First-principles data

- (100) tetragonal Co₂YGe₂ surface (P4/nmm), thickness t = 6.0 Å: HSEsol DOS within ~0.2 eV of EF 0.313 states/eV per atom
- trigonal Mo₅Ta (P-3m1): EAM (force field) (remark: without LO-TO splitting) highest-frequency Γ mode without LO–TO splitting 253 1/cm
- Cu6NbWTe8 (P-4m2), neutral Nb-on-Te antisite (next to 3 Cu and 1 Nb), 32-atom cell: DFT (PBEsol) DOS within ~0.4 eV of EF 0.421 states/eV per atom
- hexagonal Ru₃Ta₃GeSi₂ (P-62m): optB88-vdW (remark: doubtful: it includes the strain energy of another functional's geometry) E_f -0.44 eV atom⁻¹
- BaInTaO5 (C2/c), (010) surface, 9.7 Å film: hybrid DFT (HSE06) calculated direct band gap 2.583 eV
- (100) B19 PdTi surface (Pmma), thickness t = 6.8 Å: HSE12s calculated band-gap energy 0.00 eV
- cubic PtSnGe (F-43m), substitutional arsenic impurity at the germanium site (As_Ge), 1/8 substitution: DFT (PBEsol) DOS within ~0.4 eV of EF 0.444 states/eV per atom
- Fe2Pt2Ni5 (C2/m): DFT (r2SCAN) lattice parameter a 13.19 angstrom, lattice parameter b 2.618 angstrom, c-axis length 6.913 angstrom, volumetric mass density 12.10 g/cm³, average nearest-neighbor distance 2.477 angstrom, conventional unit cell angle β 113.9 degrees
- PbO2, (010) film, about 15 Å thick, with Se for the outermost O: DFT (r2SCAN) DOS within ~0.2 eV of EF 0.116 states/eV per atom
- (001) monoclinic NdP₅ surface (P2₁/m), thickness t = 10.4 Å: PBEsol+SOC (remark: doubtful: the result may owe much to the strain of another method's geometry) DOS within ~0.2 eV of EF 0.725 states/eV per atom
- triclinic Cu₂AuAgPt₃ (P1): hybrid DFT (HSE06) DOS within ~0.4 eV of EF 0.359 states/eV per atom
- EuMoO4 (C2/c): PBEsol+SOC (remark: doubtful) max. atomic spin moment ms 6.385 μB, maximum absolute local orbital moment 0.410 μB